{"compound": "trigonal Rb2CuNiCl6", "space_group": "P-3m1, no. 164", "method": "PBEsol", "remark": "doubtful", "volume [Å³ per atom]": 23.5}
{"compound": "tetragonal Hf5Hg4Al", "space_group": "P4/mmm, no. 123", "method": "r2SCAN", "density of states N(E) averaged over approximately EF ± 0.2 eV [states/eV per atom]": 0.772}